{"compound": "La₂PtSn₂", "space_group": "C2/m", "method": "HSE", "calculated band gap Eg [eV]": 0.0}